## V_Ga close to the interface of Al₂O₃ on the Ga-terminated (001) face of GaAs, 6.1 Å into the GaAs from interface 1, the upper cation-terminated (001) face of GaAs against Al2O3, at a site bonded to 4 As, Fermi level at the VBM of GaAs, against α-Ga
HISS results
remark: one site in one model; not converged with the cell's size; a broken-symmetry spin state; a hybrid's energy for a metal is a doubtful reference; not checked against measurements
formation energy (charge -1): 4.94 eV

## CHC on Al/Cu-terminated θ-CuAl₂(101)
optB88-vdW//rev-vdW-DF2 results
remark: the same calculation in rev-vdW-DF2 missed its lab check
formation energy (against CH4(g) and H2(g)): 3.37 eV

## SiH3SiH2 adsorbed on Ru/Si-terminated CsCl-type RuSi(110) precovered with 7.2 Cl per nm², 0.97 nm² cell
rev-vdW-DF2 results
remark: this method missed its lab check on clean surfaces; the surface itself rearranges; an adsorbate has partly split
formation energy (against SiH4(g) and H2(g)): -1.23 eV

## a Si vacancy near the interface of Al2O3 on 4H-SiC(0001), 4.0 Å into the 4H-SiC from interface 2, the C face, (000-1), of 4H-SiC against Al2O3, at a site bonded to 4 C, Fermi level at the VBM of 4H-SiC, against Si
hybrid DFT (HSE06) results
remark: one site in one model; the defect moves or rebonds away from this site; includes a wider rearrangement of the stack; involves a charge that breaks a bond of the interface's own; not converged with the cell's size; not checked against measurements
formation energy (charge -2): 8.66 eV
formation energy (charge -3): 11.07 eV

## atomic N adsorbed on Ru(0001) precovered with 1.3 dmpd per nm², 1.59 nm² cell, dmpd: 2,4-dimethylpentadienyl
r²SCAN+rVV10//rev-vdW-DF2 results
remark: the same calculation in rev-vdW-DF2 missed its lab check on clean surfaces
formation energy (against NH3(g) and H2(g)): -0.39 eV

## near-interface W_Hf in an a-HfO₂/a-SiO₂ stack, 0.3 Å into the amorphous HfO2 from interface 2, at a site bonded to 7 O, Fermi level at the VBM of amorphous HfO2, against bcc W and hcp Hf
HISS results
remark: one site in one model; not converged with the cell's size; a hybrid's energy for a metal is a doubtful reference; not checked against measurements
formation energy (charge +2): -0.25 eV
formation energy (charge +1): 2.62 eV

## F on O's site in amorphous In-Zn oxide (In:Zn = 1:3), at an O site originally bonded to Zn at 1.99 Å, Zn at 2.02 Å, In at 2.13 Å, In at 2.30 Å, Fermi level at the conduction band minimum, against ½F2 and ½O2
hybrid DFT (HSE06) results
remark: a learned potential made the glass; not checked against measurements; one site in one model; includes a lasting rearrangement of the glass
formation energy (charge +1): -1.38 eV

## CH2C(O)CHC(C)O adsorbed on Rh(100)
optB88-vdW//rev-vdW-DF2 results
remark: the same calculation in rev-vdW-DF2 missed its lab check
formation energy (against CH4(g), H2O(g) and H2(g)): 5.13 eV

## adsorbed CHOH on Mo(110) with preadsorbed C₆H₆ at 1.7 per nm², surface cell area 1.75 nm²
r²SCAN+rVV10//rev-vdW-DF2 results
remark: the same calculation in rev-vdW-DF2 missed its lab check on clean surfaces
formation energy (against CH4(g), H2O(g) and H2(g)): 1.16 eV

## interstitial H near the interface of nitrided SiO₂ on 4H-SiC(112̄0), 2.3 Å into the amorphous SiO2 from interface 1, bonded to 1 N at charge +1, bonded to 1 Si at charge -1, Fermi level at the VBM of 4H-SiC, against H2 molecules
DFT (r2SCAN) results
remark: one site in one model; not checked against measurements
formation energy (charge 0): 2.47 eV

## fluorine interstitial (F_i) in amorphous Ga-Zn oxide with Ga:Zn = 1:2, site where it relaxes to a fluoride ion in the -1 charge state, d(F–Ga) = 1.96 Å, d(F–Zn) = 2.05, 2.42 Å, E_F = E_C, μ_F = ½E(F₂)
DD-PBE0 results
remark: a learned potential made the glass; not checked against measurements; one site in one model
formation energy (charge -1): -3.80 eV

## H(ads) on CoSi₂(111) (Si termination, Co precoverage 5.4 nm⁻²), surface cell area 1.12 nm²
r²SCAN+rVV10//rev-vdW-DF2 results
remark: the same calculation in rev-vdW-DF2 missed its lab check on clean surfaces; may include the slab's own magnetism
formation energy (against H2(g)): -0.41 eV
change in adsorption energy from the clean surface (positive if weaker): 0.09 eV

## interstitial O atom in the vicinity of the a-Al₂O₃/a-InGa₃Zn₂O₈ interface, 1.9 Å into the amorphous InGa3Zn2O8 from interface 1, bonded to 2 Ga + 1 Zn at charge +1, bonded to 1 Ga + 1 In + 1 Zn at charge -2, Fermi level at the VBM of amorphous InGa3Zn2O8, against O2 molecules
DFT (r2SCAN) results
remark: one site in one model; includes a wider rearrangement of the stack; the defect moves or rebonds away from this site; not converged with the cell's size; not checked against measurements
formation energy (charge -2): 2.53 eV

## fluorine-on-oxygen substitutional defect in amorphous indium-gallium-zinc oxide (In:Ga:Zn molar ratio of 2:3:1), O site with initial bond lengths O–Ga 1.88 and 2.02 Å, O–Zn 2.12 Å, O–In 2.22 Å, Fermi level at the CBM, chemical potentials from ½F₂ and ½O₂
DFT (r2SCAN) results
remark: a learned potential made the glass; not checked against measurements; one site in one model; includes a lasting rearrangement of the glass
formation energy (charge +1): -1.05 eV

## Cu(acac) adsorbed on Al/Cu-terminated η2-CuAl(001) (axes b < c < a), acac: acetylacetonate
RPBE//rev-vdW-DF2 results
remark: the same calculation in rev-vdW-DF2 missed its lab check
formation energy (against Cu(s), CH4(g), H2O(g) and H2(g)): 5.50 eV

## interstitial O atom in the vicinity of the a-HfO₂/a-InGa₃Zn₂O₈ interface, located 3.4 Å inside the amorphous HfO₂ layer from interface 2, coordinated by 2 Hf + 1 O at charge +2 and by 3 Hf at charge -2, Fermi level set to the amorphous InGa₃Zn₂O₈ VBM, chemical potential from the O₂ molecule
DFT (r2SCAN) results
remark: one site in one model; not checked against measurements
formation energy (charge 0): 0.87 eV

## amorphous indium gallium oxide (1:2 In:Ga) with one O replaced by Cl, former O site (4 × Ga, originally 1.88, 1.94, 2.03, 2.07 Å), E_F at CB edge, vs. 1/2 Cl₂ and 1/2 O₂
DFT (r2SCAN) results
remark: a learned potential made the glass; not checked against measurements; one site in one model; includes a lasting rearrangement of the glass
formation energy (charge +1): 2.68 eV

## As vacancy near the heterointerface of In₀.₅Al₀.₅As grown pseudomorphically on In₀.₅Ga₀.₅As(001), 8.1 Å into the In0.5Al0.5As from interface 2, at a site bonded to 2 Al + 2 In, Fermi level at the VBM of In0.5Ga0.5As, against grey As
HISS results
remark: one site in one model; not checked against measurements
formation energy (charge +1): 2.83 eV
formation energy (charge 0): 3.91 eV
formation energy (charge -1): 4.90 eV

## Hf(MeCp)(CH3) adsorbed on Si-terminated HfSi(210) (axes b < c < a)
rev-vdW-DF2 results
remark: this method missed its lab check
formation energy (against Hf(s), CH4(g) and H2(g)): 4.33 eV

## COH on Al/Ru-terminated RuAl(110)
optB88-vdW//rev-vdW-DF2 results
remark: the same calculation in rev-vdW-DF2 missed its lab check
formation energy (against CH4(g), H2O(g) and H2(g)): 0.96 eV

## an interstitial O2 molecule in amorphous Ga-Zn oxide (Ga:Zn = 1:1), at a site beside a void where it rests at charge 0 as a triplet O2 molecule, with O bonded to Zn at 2.33 Å, and O bonded to no metal, Fermi level at the conduction band minimum, against O2 gas
HSE06 (relaxed in HSE06) results
remark: a learned potential made the glass; not checked against measurements, and a related check on crystals missed; without dispersion; one site in one model; includes a lasting rearrangement of the glass
formation energy (charge -2): -1.46 eV

## N on O's site near the interface of amorphous SiO2 on amorphous InGaZnO4, 3.0 Å into the amorphous InGaZnO4 from interface 1, at a site bonded to 1 Ga + 1 In + 2 Zn, Fermi level at the VBM of amorphous InGaZnO4, against N2 molecules and O2 molecules
hybrid DFT (HSE06) results
remark: one site in one model; includes a wider rearrangement of the stack; its depth differs with its charge; not checked against measurements
formation energy (charge +1): 2.34 eV

## O interstitial defect near the interface between SiO₂ and the underlying Si₃N₄, interface 2, 1.4 Å deep in a-Si₃N₄, charge +2 with 2 Si neighbours, charge -2 with 2 Si neighbours, Fermi energy at the a-Si₃N₄ valence-band top, O₂-molecule reservoir
hybrid DFT (HSE06) results
remark: one site in one model; includes a wider rearrangement of the stack; the defect moves or rebonds away from this site; not converged with the cell's size; its depth differs with its charge; not checked against measurements
formation energy (charge +2): -1.05 eV

## H_i near the Al₂SiO₅/GaN(0001) interface, 2.3 Å into a-Al₂SiO₅, interface 2 = N-face (0001̄) GaN in contact with Al₂SiO₅, 2 O bonding in the +1 charge state, 1 Al bonding in the -1 charge state, Fermi energy at the GaN VBM, H₂ molecules as reference
hybrid DFT (HSE06) results
remark: one site in one model; not checked against measurements
formation energy (charge +1): -2.25 eV
formation energy (charge -1): 3.17 eV

## atomic H adsorbed on Al-terminated Ni2Al3(10-11)
optB88-vdW//rev-vdW-DF2 results
remark: the same calculation in rev-vdW-DF2 missed its lab check
formation energy (against H2(g)): -0.47 eV

## a-ZrO₂/a-SiO₂ interface with a nearby oxygen vacancy, 5.6 Å from interface 2 in a-SiO₂, coordinated by 2 Si, E_F at the a-ZrO₂ VBM, chemical potential referenced to O₂ molecules
DFT (r2SCAN) results
remark: one site in one model; includes a wider rearrangement of the stack; not checked against measurements
formation energy (charge +1): 3.48 eV

## interstitial O atom in the vicinity of the a-La₂O₃/a-SiO₂ interface, interface 1, 1.8 Å deep in a-La₂O₃, charge +2 with 4 La neighbours, charge -2 with 4 La neighbours, Fermi energy at the a-La₂O₃ valence-band top, O₂-molecule reservoir
hybrid DFT (HSE06) results
remark: one site in one model; includes a wider rearrangement of the stack; the defect moves or rebonds away from this site; not converged with the cell's size; not checked against measurements
formation energy (charge -1): 2.07 eV
formation energy (charge -2): 3.19 eV

## an N vacancy near the interface of SiO2 on the polar faces of Al0.25Ga0.75N, 0.7 Å into the Al0.25Ga0.75N from interface 2, the N face, (000-1), of Al0.25Ga0.75N against SiO2, at a site bonded to 1 Al + 2 Ga + 1 Si, Fermi level at the VBM of Al0.25Ga0.75N, against N2 molecules
DFT (r2SCAN) results
remark: one site in one model; the defect moves or rebonds away from this site; includes a wider rearrangement of the stack; its rebonding leaves an atom further out short of a bond; not checked against measurements
formation energy (charge +2): 0.36 eV

## H adatom on Ir(211) precovered with 9.1 O atoms per nm², surface cell area 1.09 nm²
RPBE//rev-vdW-DF2 results
remark: the same calculation in rev-vdW-DF2 missed its lab check on clean surfaces; the layer rearranges into a lower form than its reference; the search may have missed a lower arrangement of the layer
formation energy (against H2(g)): -0.23 eV
change in adsorption energy from the clean surface (positive if weaker): 0.41 eV

## single hydrogen atom at an oxygen vacancy site in amorphous Ga-Sn-Zn oxide, cation ratio Ga:Sn:Zn = 1:2:4, site-averaged, E_F at the CBM, relative to ½O₂ and ½H₂
hybrid DFT (HSE06) results
remark: a learned potential made the glass; not checked against measurements
formation energy (charge +1): 3.19 eV

## interstitial H near the interface of Si3N4 on Si(111), 0.6 Å into the amorphous Si3N4 from interface 1, bonded to 1 N at charge +1, bonded to 1 Si at charge -1, Fermi level at the VBM of Si, against H2 molecules
hybrid DFT (HSE06) results
remark: one site in one model; its rebonding leaves an atom further out short of a bond; not checked against measurements
formation energy (charge 0): 1.20 eV

## interstitial Ga atom in the vicinity of the a-HfO₂/a-InGaZn₄O₇ interface, 5.0 Å into the amorphous HfO2 from interface 1, bonded to 6 O at charge +3, Fermi level at the VBM of amorphous InGaZn4O7, against α-Ga
hybrid DFT (HSE06) results
remark: one site in one model; a hybrid's energy for a metal is a doubtful reference; not checked against measurements
formation energy (charge +3): -8.01 eV